Within r2SCAN+D3(BJ)-ATM+SOC, Ti3MoC3N (space group Amm2, No. 38) is found to have an enthalpy of formation of -1.06 eV per atom.